We ran ωB97M-V//r2SCAN+rVV10 on the reaction O-H* + Ru(EtCp)(dmpd) → O-Ru(dmpd)* + EtCpH (first ligand exchange; dmpd = 2,4-dimethylpentadienyl) on α-cristobalite SiO2(101) with 4.9 single silanols per nm² (1.63 nm² cell) (remark: r2SCAN+rVV10 missed its lab check on barriers) and found that its activation energy with respect to the adsorbed reactant is 2.00 eV, its ΔE‡ measured from the infinitely separated reactants is 0.84 eV, its barrier for the back reaction of the adsorbed products is 0.78 eV and its overall energy barrier including desorption (largest rise from any state to a later one) is 2.88 eV.